Simulation summary

HSE06 ΔSCF on r²SCAN geometries predicts that the Hf$_{Si}$–Mg$_{Si}$ center in β-Si$_3$N$_4$ (P6$_3$/m) (charge -2, atom: N with 1 Si at 1.62 Å, 1 Hf at 1.89 Å and 1 Mg at 1.93 Å, 1.9 Å from the defect) (remark: such values missed their lab check) has a N 1s BE shift referenced to the same crystallographic site in the pristine host of -3.29 eV and a N 1s core-level shift with respect to the site-averaged pristine bulk value of -3.59 eV.
harmonic transition-state theory on optB88-vdW//rev-vdW-DF2 predicts that the reaction Ti(CH3)Cl3* → Ti(CH3)Cl2* + Cl* on Al-terminated γ-TiAl(110) precovered with 6.6 C2H5 per nm² (1.37 nm² cell) (remark: the same calculation in rev-vdW-DF2 missed its lab check on clean surfaces' barriers; the surface itself rearranges; an adsorbed state may be short-lived; the barrier may be far too high, as the path may not begin at the reactant's lowest pose; the layer rearranges into a higher form than its reference, and a lower one may exist; may include a further rebuilding of the surface; the barrier may be far too high, as the top wasn't joined to the reactant; no saddle, as the path falls straight to the products; may be too fast, as any rise to the separated fragments isn't counted) has a log10 k$_{fwd}$ (s⁻¹) at 200 °C of -10.7, a log10 k$_{fwd}$ (s⁻¹) at 300 °C of -7.3 and a log10 k$_{fwd}$ (s⁻¹) at 400 °C of -4.8.
HISS + transition-state theory with r²SCAN prefactors gives hydrogen interstitial (H_i) in a-In-Ga-Mg-O with In:Ga:Mg = 1:1:1 (mean over sites) (remark: a learned potential made the glass; not checked against measurements; in r2SCAN it would probably ionise first at some sites) a log10(k/s⁻¹) of the lowest-barrier metal-to-metal H hop at 100 °C, q = -1 of 0.8, a log10(k/s⁻¹) of the lowest-barrier metal-to-metal H hop at 250 °C, q = -1 of 4.3 and a log10(k/s⁻¹) of the lowest-barrier metal-to-metal H hop at 400 °C, q = -1 of 6.3.
PBEsol on HSE06 geometries predicts that the Hf$_{Al}$–H$_{i}$ center in theta-Al$_2$O$_3$ (charge +1, spin 1/2, on the Al site with 6 O at a mean 1.93 Å, about Cs symmetry, nucleus: Hf with 6 O at 2.02 to 2.22 Å and 1 H at 2.48 Å, part of the defect, 2.48 Å from the atom with the most spin) (remark: hardly checked against measurements for such a metal; this charge is never the stable one; the orbital term is left out, and may be large; the isotropic part lacks core polarization) has an isotropic hyperfine coupling constant of ¹⁷⁷Hf of 128 MHz and an axial part (A∥ − A$_{iso}$)/2 of the ¹⁷⁷Hf hyperfine tensor of 7.84 MHz.
r²SCAN+rVV10 predicts that wurtzite GaN with Zn on 8.33% of the cation sites and Sn on 8.33% of the cation sites (stress-free, one quasi-random Ga40Zn4Sn4N48 cell, uniform polarization reversal through the layered hexagonal structure) has a mean anion displacement relative to the cations of 1.277 Å and an anion effective charge Z$_{eff}$ averaged over its displacement of -2.98 e.
rev-vdW-DF2 predicts that the band of the Ga-O stretch of OH bonded to Ga (mixed with the Sn-O stretch of O bonded to Ga, In and Sn; Ga-O stretch of O bonded to Ga, In and Sn; 2 modes per cell) at the reacting site after the step O-SnMe3* + H2O → O-SnMe2(OH)* + CH4 (earlier: SnMe4 binds at O-H and loses Me as CH4) on amorphous InGaZnO$_4$ surface model (OH coverage = 6.9 nm⁻²) (1.2 nm² cell) (remark: such values missed their lab check in r2SCAN+rVV10; one small patch, and a learned potential made the glass; the product may have lower forms) has an intensity-weighted ⟨ν̃_harm⟩ of 629 cm⁻¹.
DFT-PBEsol predicts that the band of the O-H stretch of hydrogen-bonded OH bonded to two Hf (one mode per cell) at the reacting site before the step O-H* + RuCp2 → O-Ru(C5H5)* + CpH on hydroxylated monoclinic HfO$_2$(-111) slab carrying 2.3 bridging and 2.3 terminal OH groups per square nanometer (1.3 nm² cell) (remark: not checked against measurements) has an infrared intensity I$_⊥$ (per cell, field perpendicular to the surface plane) of 46 km/mol.
DFT (r2SCAN) predicts that B on Si's site next to Mg on Si's site in 4H-SiC (P63mc) (on the quasi-cubic site of Si and the quasi-cubic site of Si, net spin 1 μB at charge -2 and 0 μB at charge -3, in a metastable form at charge -3) (remark: the pair isn't bound at some charges; this method missed its lab check) has an ε(-2/-3) − E$_v$ of 1.79 eV and an E$_c$ − ε(-2/-3) of 0.81 eV.